Simulation summary

We ran vdW-DF-C09 on WMoS2Se2 in P3m1, #156 (biaxial ε∥ = +0.75%, (0001) plane) (remark: doubtful: it includes the strain energy of another functional's geometry) and found that its strain-induced change in total energy is -0.411 meV per atom.